{"compound": "In3Ga3PSb5", "space_group": "Pmm2", "method": "HSE06 hybrid DFT", "density of states within about 0.4 eV of the Fermi level [states/eV per atom]": 0.320}
{"compound": "TaMoFe4", "space_group": "P-3m1", "method": "TM", "remark": "doubtful", "density of states within about 0.4 eV of the Fermi level [states/eV per atom]": 1.042, "spin polarisation near the Fermi level [%]": -5.73, "largest spin moment on one atom [μB]": 1.859}
{"compound": "Zr4NiPt3Ge4", "space_group": "Pm", "method": "LDA (VWN)", "remark": "doubtful: the average over energy may be far from the value at the Fermi level itself, and can even change the other way", "density of states within about 0.4 eV of the Fermi level [states/eV per atom]": 0.349}
{"compound": "TaNb3Pt8", "space_group": "Immm", "method": "DFT (PBEsol)", "density of states within about 0.4 eV of the Fermi level [states/eV per atom]": 0.458}
{"compound": "La12CoAuIn4", "space_group": "P-62m", "method": "DFT (PBEsol)", "density of states within about 0.4 eV of the Fermi level [states/eV per atom]": 1.133}
{"compound": "Mn3Co2Ni7", "space_group": "Pmmm", "method": "DFT-LDA", "density of states within about 0.4 eV of the Fermi level [states/eV per atom]": 1.371, "spin polarisation near the Fermi level [%]": 19.66, "largest spin moment on one atom [μB]": 2.593}
{"compound": "Sc6As3Sb2Bi", "space_group": "C2/m", "method": "r2SCAN meta-GGA", "density of states within about 0.4 eV of the Fermi level [states/eV per atom]": 0.174}
{"compound": "MnCo4Te6", "space_group": "R-3", "system": "-3% isotropic strain within the (0001) plane", "method": "r2SCAN meta-GGA", "remark": "not the ground state", "density of states within about 0.4 eV of the Fermi level [states/eV per atom]": 0.396, "spin polarisation near the Fermi level [%]": 47.69, "largest spin moment on one atom [μB]": 4.076}
{"compound": "CoRhNi10", "space_group": "I4/mmm", "system": "under +1.5% shear between [001] and [110]", "method": "DFT (PBEsol)", "density of states within about 0.4 eV of the Fermi level [states/eV per atom]": 1.429, "spin polarisation near the Fermi level [%]": -56.93, "largest spin moment on one atom [μB]": 1.752, "energy relative to the unstrained cell [meV/atom]": 1.169, "shear stress [GPa]": 2.325}
{"compound": "NbMo2Pt2Ga6", "space_group": "Cm", "method": "r²SCAN+SOC", "density of states within about 0.4 eV of the Fermi level [states/eV per atom]": 0.459}
{"compound": "TiNbAl6", "space_group": "Cmme", "method": "DFT (PBEsol)", "density of states within about 0.4 eV of the Fermi level [states/eV per atom]": 0.313}
{"compound": "Fe3CoPtNi7", "space_group": "Pmmm", "system": "-0.5% isotropic strain within the (001) plane", "method": "HSE12s", "density of states within about 0.4 eV of the Fermi level [states/eV per atom]": 0.236, "spin polarisation near the Fermi level [%]": -27.16, "largest spin moment on one atom [μB]": 3.557}